When Ag$_7$Cu (space group C2/m) is calculated with PET-OMAD-S (machine-learned potential), the incompressibility is 119 GPa.